Computed values

Fe2SiO4 in Pnma | HSE06 hybrid DFT | calculated smallest direct gap: 3.08 eV
LiCe3S6 in Cmc21, (110) surface | r2SCAN+rVV10 | γ$_{surf}$: 0.7 J m⁻²
Ti5Sn3 in P63/mcm, (11-22) surface | r2SCAN meta-GGA | WF: 4.0 eV
orthorhombic BaBe$_{2}$Si$_{2}$O$_{7}$ in Pmn2$_{1}$ | r2SCAN0 | enthalpy of formation: -3.2 eV atom⁻¹
orthorhombic Mn$_{2}$ScO$_{4}$ in Imma, neutral oxygen vacancy, O-rich | r2SCAN meta-GGA | defect formation energy: 4.3 eV
cubic PtBiSb (211) surface in P2$_{1}$3 | RPBE | γ$_{surf}$: 0.6 J m⁻²
tetragonal Nd$_{2}$Ni$_{2}$In (201) surface in P4/mbm, no spin | r2SCAN meta-GGA | WF: 3.2 eV
orthorhombic ordered CuTe$_{0.75}$Se$_{0.25}$ in Pmm2, neutral copper vacancy, Cu-rich | r2SCAN meta-GGA | defect formation energy: 0.3 eV
rhombohedral ErZr$_{2}$Fe$_{9}$ (01$\bar{1}$5) surface in R$\bar{3}$m | r2SCAN meta-GGA | γ$_{surf}$: 2.3 J m⁻²
tetragonal Li$_{2}$ZnSnS$_{4}$ in I$\bar{4}$ | r2SCAN meta-GGA | mean atomic volume: 21 Å3/atom
tetragonal Ta$_{5}$W$_{3}$ (001) surface in P4/mmm | r2SCAN meta-GGA | γ$_{surf}$: 2.9 J m⁻²
BaPd5Sn3 in Cmcm, (010) surface | r2SCAN meta-GGA | r²SCAN adsorption energy of H: 0.08 eV